First-principles data

At the r2SCAN+rVV10 level, the band of the O-H stretch of hydrogen-bonded OH bonded to two Al (the lower in wavenumber of 2 such; one mode per cell) at the reacting site after the step O-H* + (O)2MoF4* → (O)3MoF3* + HF (earlier: MoF6 binds at O-H and loses F as HF, then the grafted group loses F as HF to another O-H) on hydroxylated α-Al2O3(0001), with 15.3 bridging OH per nm² (1.4 nm² cell) (remark: not checked against measurements; the product may have lower forms) shows an out-of-plane IR intensity per cell of 64 km/mol.

At the r2SCAN on HSE06 geometries level, Mg on Hf's site next to W on Hf's site in HfZrO4 (space group Pc) (polar orthorhombic phase, Hf and Zr in alternate (001) planes, charge -2, spin 1, about C1 symmetry, nucleus: Mg with 6 O at 2.07 to 2.30 Å, part of the defect, 3.57 Å from the atom with the most spin) shows a Voronoi spin population of the atom of 0.003 electrons.

At the ωB97X-D3(BJ) level, the homogeneous gas-phase ligand exchange Hf(N(CH3)2)4 + SiH2Cl2 → Hf(N(CH3)2)3Cl + SiH2ClN(CH3)2 shows a newly formed Hf–Cl bond distance in product 1 of 2.41 angstrom, a MBO of the newly formed Hf–Cl bond in product 1 of 1.01, a partial atomic charge (Hirshfeld) on Hf in product 1 of 0.65 e, a newly formed Si–N bond distance in product 2 of 1.70 angstrom, a Mayer's bond order for the new silicon-nitrogen bond in the second-listed product of 1.21 and a q_Hirshfeld(Si) in product 2 of 0.36 e.

According to DFT (r2SCAN), Zr on B's site in BN (space group F-43m) (neutral, 1 unpaired electron) (remark: the force constants are rough) has a smallest eigenvalue of the on-site force-constant matrix of Zr of 30.6 eV/Å², an intermediate principal value of the onsite force-constant tensor Φ_ii of the zirconium atom of 32.9 eV/Å² and a Zr self-force constant along the stiffest principal axis of 44.2 eV/Å².

At the r2SCAN+rVV10 level, ZB Al0.67Sc0.33N containing 8.33% magnesium and 8.33% silicon (cation basis) (stress-free, one quasi-random Al24Sc16Si4Mg4N48 cell) shows an effective coordination number of Si of 3.9, an average bond distance of Si to its bonded neighbors of 1.779 angstrom, an effective coordination number of N of 3.6 and an average bond distance of N to its bonded neighbors of 1.936 angstrom.

According to r2SCAN+rVV10, the etch step (*O)2SiF2 + H(g) → (*O)SiHF2 + *O• (H• breaking the Si-O back bond, from the Si side) on a-SiO2 surface at a coverage of 4.1 F nm⁻² (at a site with one Si that starts bonded to F at 1.56, F at 1.58, O at 1.60 and O at 1.61 Å, whose 1.60 Å bond breaks, 1.45 nm² cell) (remark: not checked against measurements; one patch of a glass that a learned potential made; one site of one small amorphous model; the surface is metastable, as it has a lower form) has an energy of adsorption before reaction (negative = favourable) of -0.11 eV.

According to B2GP-PLYP-D3(BJ)//ωB97X-D3(BJ), gaseous VCp(OH)⁺ (triplet, cation of: (cyclopentadienyl)(hydroxo)vanadium) (remark: the singlet is spin-contaminated, so the true gap is probably about twice this) has an E(singlet) − E(triplet) of 0.34 eV.

According to optB88-vdW on rev-vdW-DF2 geometries, an ordered monolayer of the thiol C4H10S (R-SH → RS* + ½ H2, R = butyl) on clean RuAl(110) surface (3.99 molecules per nm², 1 per cell) (remark: not checked against measurements; r2SCAN+rVV10's magnetism here may be an artefact; noisy by about 0.05 eV) has a surface work function prior to functionalisation of 4.92 eV.

According to r2SCAN+rVV10 on rev-vdW-DF2 geometries, an ordered monolayer of the carboxylic acid C7H6O2 (R-COOH → RCOO* + H*, R = phenyl, H* on a surface anion) on bare rutile TiO2(110) (remark: not checked against measurements; sensitive to the slab's thickness; a small difference, which magnifies errors) has a differential reaction energy per molecule from 2.61 to 3.49 molecules/nm² (negative = favorable) of -1.6 eV.

At the r2SCAN+rVV10//rev-vdW-DF2 level, NH/Ir(100) (1.19 nm² cell) (remark: the surface itself rearranges; lies above a mixture of thinner and denser layers in rev-vdW-DF2) shows an average formation energy per adsorbed species at 9.2 per square nanometre, relative to NH3 and H2 in the gas phase of 0.13 eV.

At the r2SCAN on HSE06 geometries level, Hg_Sn in tetragonal rutile SnO2 (charge 0, spin 1, about D2h symmetry, nucleus: Hg with 6 O at 2.13 to 2.17 Å, part of the defect and with the most spin) (remark: the isotropic part lacks core polarization) shows an isotropic ¹⁹⁹Hg hyperfine coupling a of -1102 MHz and an anisotropic ¹⁹⁹Hg hyperfine constant b (A∥ = a + 2b) of -15.8 MHz.

According to ωB97M-V/SMD//B3LYP-D4, the transition state in the aqueous oxidation of the Si-H bond of SiH-H on an edge of a ten-atom cage cut from silicon and capped with H, as on a (100) face (a cluster model of silicon) by peracetic acid with HF (3 further explicit waters, etchant at 1 mol/L, its parts already together, one-step oxidation; at this point: Si-O forms, H-O forms, Si-H breaks, O-O breaks and 4 H transfers) has a WBI(Si–H_leaving) of 0.66, a q_IAO(central Si) of 0.56 e, a leaving-hydrogen IAO charge of -0.11 e and a WBI(Si–O, forming) of 0.43.

At the LAK on r2SCAN geometries level, a Zn atom (neighbours O at 1.90, 1.92, 2.00 and 2.19 Å; nearest metal Ga at 3.06 Å; 2.63 Å from the defect) at interstitial H (charge +1; as a hydroxyl; nearest metals Zn at 2.4 Å, Ga at 2.5 Å, Zn at 2.6 Å, Ga at 2.6 Å and Zn at 2.8 Å) in amorphous Ga-Zn-O with Ga:Zn = 1:5 (remark: such values missed their lab check; a learned potential made the glass) shows a QCC C_Q for Zn-67 of 27.0 MHz and an EFG asymmetry parameter η of 0.67.

At the HSE06-D3(BJ)//r2SCAN+rVV10 with a ωB97M-V cluster correction level, the reaction N-H* + B(OiPr)3 → N-B(OiPr)2* + iPrOH (first ligand exchange) on β-Si3N4(0001) terminated with 6.0 NH2 and 6.0 NH groups per nm² (1.50 nm² cell) (remark: not checked against measurements) shows a pre-reaction adsorption energy (negative = energetically favorable) of -0.81 eV, a ΔE from infinitely separated reactants to infinitely separated products of -0.10 eV, a relative energy of the adsorbed product state before desorption (separated reactants = 0) of -0.55 eV and a gaseous product desorption energy of 0.46 eV.

According to DFT (r2SCAN), I-doped SnO2 (P42/mnm, 3.12% of O sites substituted, 1.7×10²¹ cm⁻³) (periodic array of neutral dopants, at the undoped r2SCAN lattice, site symmetry m, no spin-orbit coupling) (remark: not checked against measurements; the host is distorted throughout the cell; another form is close in energy, and other methods may prefer it) has a number of conduction-band electrons per donor of 1.

According to HSE06 ΔSCF, an O atom (bonded to 1 H at 0.97 Å, 3 Zn at 2.07 to 2.27 Å and 1 In at 2.39 Å; bonded to the added H; 7.0 Å into the amorphous InGaZn4O7 from the interface) at N on O's site with added H (charge +5; spin moment 1 μB; 6.7 Å into the amorphous InGaZn4O7 from the interface) in a stack of amorphous Al2O3 on amorphous InGaZn4O7 (remark: atoms' shifts narrowly missed their lab check; one small model of the interface; the mean of any spin-split line; includes a wider rearrangement of the stack; an unsure alignment; atoms move off their sites) has an O 1s core-level shift (CLS) referenced to the same atom in the defect-free cell of 2.82 eV.